Simulation summary

Formula; Space group; Theory; Remark; Result; experiment
monoclinic ordered PbSnTe1.25Se0.75; Cm; r2SCAN+rVV10; -; "mass per unit volume 7.237 g/cm^3; avg. NN distance rNN 2.876 Å; a-axis lattice constant 13.00 Å; lattice constant b 8.976 Å; lattice parameter c 9.042 Å; angle between the a and c axes of the conventional cell 108.7 degrees"; -
orthorhombic Nb4CoNi5Al2; Amm2; r2SCAN meta-GGA; -; "mass per unit volume 8.126 g/cm^3; avg. NN distance rNN 2.492 Å; a-axis lattice constant 7.687 Å; lattice constant b 4.872 Å; lattice parameter c 8.491 Å; average nearest-neighbor distance around Co (CN = 12) 2.614 Å"; -
monoclinic Si8GeCSn6; Cm; r2SCAN meta-GGA; -; "mass per unit volume 4.425 g/cm^3; avg. NN distance rNN 2.386 Å; a-axis lattice constant 27.80 Å; lattice constant b 4.051 Å; lattice parameter c 7.037 Å; angle between the a and c axes of the conventional cell 104.6 degrees"; -
monoclinic ordered In0.25Al0.25Ga0.5P0.75As0.25; Pm; HSE06 hybrid DFT; -; "mass per unit volume 4.194 g/cm^3; avg. NN distance rNN 2.394 Å; a-axis lattice constant 6.534 Å; lattice constant b 3.963 Å; lattice parameter c 6.866 Å; angle between the a and c axes of the conventional cell 90.02 degrees"; -
Hf4B3C; Pm-3m; r2SCAN meta-GGA; -; "mass per unit volume 11.60 g/cm^3; avg. NN distance rNN 2.385 Å; average nearest-neighbor distance around C (CN = 6) 2.385 Å; average nearest-neighbor distance around B (CN = 6) 2.385 Å"; -
monoclinic CaAgCu3Ni; Cm; r2SCAN meta-GGA; -; "mass per unit volume 7.537 g/cm^3; avg. NN distance rNN 2.620 Å; average nearest-neighbor distance around Cu (CN = 6) 2.490 Å; average nearest-neighbor distance around Ni (CN = 6) 2.497 Å"; -
triclinic ordered Ga2AlP0.5Sb0.5Bi2; P1; r2SCAN meta-GGA; -; "mass per unit volume 6.252 g/cm^3; avg. NN distance rNN 2.574 Å; a-axis lattice constant 7.524 Å; lattice constant b 7.525 Å; lattice parameter c 8.360 Å; average nearest-neighbor distance around Sb (CN = 4) 2.662 Å"; -
rhombohedral BaPb2Nb2O8; R3m; HSE06 hybrid DFT; -; "mass per unit volume 6.402 g/cm^3; avg. NN distance rNN 1.962 Å; a-axis lattice constant 6.068 Å; lattice parameter c 21.12 Å; average nearest-neighbor distance around Ba (CN = 4) 2.704 Å; average nearest-neighbor distance around Pb (CN = 4) 2.541 Å"; -
orthorhombic In4Nb2VPO16; Imm2; HSE06 hybrid DFT; -; "mass per unit volume 4.898 g/cm^3; avg. NN distance rNN 1.781 Å; a-axis lattice constant 5.788 Å; lattice constant b 13.46 Å; lattice parameter c 8.556 Å; average nearest-neighbor distance around V (CN = 4) 1.711 Å"; -
Hf2Fe2Cu; C2/c; r2SCAN meta-GGA; -; "mass per unit volume 11.77 g/cm^3; avg. NN distance rNN 2.388 Å; a-axis lattice constant 8.800 Å; lattice constant b 4.895 Å; lattice parameter c 7.273 Å; angle between the a and c axes of the conventional cell 106.5 degrees"; -
monoclinic Y6Ga6Se2S; C2/m; r2SCAN meta-GGA; -; "mass per unit volume 5.766 g/cm^3; avg. NN distance rNN 2.709 Å; a-axis lattice constant 7.094 Å; lattice constant b 12.28 Å; lattice parameter c 7.912 Å; angle between the a and c axes of the conventional cell 107.4 degrees"; -
monoclinic NbSnPb; Cc; r2SCAN meta-GGA; -; "mass per unit volume 9.894 g/cm^3; avg. NN distance rNN 2.924 Å; a-axis lattice constant 9.988 Å; lattice constant b 5.774 Å; lattice parameter c 10.95 Å; angle between the a and c axes of the conventional cell 117.1 degrees"; -
monoclinic ordered Al1.5Ga0.5Se2Te0.5S0.5; Pm; HSE06 hybrid DFT; -; "mass per unit volume 3.685 g/cm^3; avg. NN distance rNN 2.371 Å; a-axis lattice constant 7.151 Å; lattice constant b 7.125 Å; lattice parameter c 11.08 Å; angle between the a and c axes of the conventional cell 90.22 degrees"; -
trigonal Be3ZnCd2Se3Te3; P31m; DFT (PBEsol); -; "mass per unit volume 5.398 g/cm^3; avg. NN distance rNN 2.364 Å; a-axis lattice constant 7.036 Å; lattice parameter c 6.723 Å; average nearest-neighbor distance around Cd (CN = 4) 2.652 Å; average nearest-neighbor distance around Zn (CN = 4) 2.476 Å"; -
tetragonal Ta3Se12I; P4/mnc; DFT (PBEsol); -; "mass per unit volume 6.411 g/cm^3; avg. NN distance rNN 2.490 Å; a-axis lattice constant 9.385 Å; lattice parameter c 19.03 Å; average nearest-neighbor distance around Ta (CN = 8) 2.647 Å"; a = 9.477, c = 19.071 Å
Zn6GeO8; Fm-3m; DFT (PBEsol); -; "mass per unit volume 6.390 g/cm^3; avg. NN distance rNN 2.029 Å; average nearest-neighbor distance around Zn (CN = 6) 2.134 Å"; -
trigonal Ra4Mg4Sb3PH4; P3m1; HSE06 hybrid DFT; -; "mass per unit volume 5.598 g/cm^3; avg. NN distance rNN 2.332 Å; a-axis lattice constant 9.422 Å; lattice parameter c 5.409 Å; average nearest-neighbor distance around P (CN = 3) 2.583 Å; average nearest-neighbor distance around Sb (CN = 3) 2.831 Å"; -
monoclinic Hf3SnO8; P2; HSE06 hybrid DFT; -; "mass per unit volume 8.998 g/cm^3; avg. NN distance rNN 2.030 Å; a-axis lattice constant 4.855 Å; lattice constant b 5.714 Å; lattice parameter c 5.204 Å; angle between the a and c axes of the conventional cell 90.43 degrees"; -
orthorhombic Ba2Sr3Ca; Amm2; DFT (PBEsol); -; "mass per unit volume 3.075 g/cm^3; avg. NN distance rNN 4.135 Å; a-axis lattice constant 6.873 Å; lattice constant b 12.54 Å; lattice parameter c 7.239 Å; average nearest-neighbor distance around Ba (CN = 12) 4.192 Å"; -
Y3LuS4Te2; C2; r2SCAN meta-GGA; -; "mass per unit volume 4.604 g/cm^3; avg. NN distance rNN 2.763 Å; a-axis lattice constant 6.768 Å; lattice constant b 13.39 Å; lattice parameter c 6.766 Å; angle between the a and c axes of the conventional cell 104.0 degrees"; -
orthorhombic ordered In0.5Al0.5P0.25Sb0.5As0.25; Cmm2; HSE06 hybrid DFT; -; "mass per unit volume 4.715 g/cm^3; avg. NN distance rNN 2.541 Å; a-axis lattice constant 8.505 Å; lattice constant b 8.619 Å; lattice parameter c 6.082 Å; average nearest-neighbor distance around As (CN = 4) 2.585 Å"; -
rhombohedral NaAgTeI6; R3; HSE06+D3; -; "mass per unit volume 4.915 g/cm^3; avg. NN distance rNN 2.971 Å; a-axis lattice constant 7.579 Å; lattice parameter c 20.78 Å; average nearest-neighbor distance around Ag (CN = 6) 3.089 Å; average nearest-neighbor distance around Na (CN = 6) 3.178 Å"; -
orthorhombic MgFe3O5; Cmcm; r2SCAN meta-GGA; not the ground state; "mass per unit volume 5.101 g/cm^3; avg. NN distance rNN 2.009 Å; a-axis lattice constant 2.886 Å; lattice constant b 9.775 Å; lattice parameter c 12.55 Å; average nearest-neighbor distance around Mg (CN = 6) 2.157 Å"; -
tetragonal Ti2WGa2; P4/mbm; r2SCAN meta-GGA; -; "mass per unit volume 8.940 g/cm^3; avg. NN distance rNN 2.517 Å; a-axis lattice constant 6.763 Å; lattice parameter c 3.404 Å; average nearest-neighbor distance around W (CN = 4) 2.664 Å"; -
cubic ordered Hf0.75Zr0.25PdCuIn; P-43m; r2SCAN meta-GGA; -; "mass per unit volume 10.85 g/cm^3; avg. NN distance rNN 2.783 Å; a-axis lattice constant 6.465 Å; average nearest-neighbor distance around Zr (CN = 8) 2.830 Å; average nearest-neighbor distance around Hf (CN = 8) 2.789 Å"; -
triclinic ordered TiPtSe1.5S0.5Te2; P1; r2SCAN+rVV10; -; "mass per unit volume 7.293 g/cm^3; avg. NN distance rNN 2.519 Å; a-axis lattice constant 7.119 Å; lattice constant b 7.161 Å; lattice parameter c 7.321 Å; average nearest-neighbor distance around Se (CN = 3) 2.544 Å"; -
trigonal Ra2SrCd6As6; P-31m; HSE06 hybrid DFT; -; "mass per unit volume 6.600 g/cm^3; avg. NN distance rNN 2.858 Å; a-axis lattice constant 7.880 Å; lattice parameter c 7.784 Å; average nearest-neighbor distance around Ra (CN = 6) 3.352 Å; average nearest-neighbor distance around Sr (CN = 6) 3.310 Å"; -
orthorhombic Sc3ZnS; Cmcm; r2SCAN meta-GGA; -; "mass per unit volume 3.851 g/cm^3; avg. NN distance rNN 2.566 Å; a-axis lattice constant 3.626 Å; lattice constant b 11.69 Å; lattice parameter c 9.450 Å; average nearest-neighbor distance around S (CN = 6) 2.512 Å"; -
monoclinic ordered BaCaCdAs0.5P0.5Bi; Cm; HSE06 hybrid DFT; -; "mass per unit volume 5.854 g/cm^3; avg. NN distance rNN 2.980 Å; a-axis lattice constant 18.75 Å; lattice constant b 4.582 Å; lattice parameter c 7.285 Å; angle between the a and c axes of the conventional cell 90.18 degrees"; -
tetragonal Zn2PCl; I-42d; DFT (PBEsol); -; "mass per unit volume 3.837 g/cm^3; avg. NN distance rNN 2.338 Å; a-axis lattice constant 5.477 Å; lattice parameter c 11.38 Å; average nearest-neighbor distance around Cl (CN = 4) 2.561 Å"; -
TiNb3S8; P-3m1; r2SCAN+D3(BJ); -; "mass per unit volume 4.205 g/cm^3; avg. NN distance rNN 2.445 Å; a-axis lattice constant 6.743 Å; lattice parameter c 5.847 Å; average nearest-neighbor distance around Ti (CN = 6) 2.429 Å; average nearest-neighbor distance around Nb (CN = 6) 2.467 Å"; -
MnRh6Cd3In2; Cmmm; r2SCAN meta-GGA; -; "mass per unit volume 10.67 g/cm^3; avg. NN distance rNN 2.734 Å; a-axis lattice constant 4.486 Å; lattice constant b 13.50 Å; lattice parameter c 6.371 Å; average nearest-neighbor distance around In (CN = 8) 2.759 Å"; -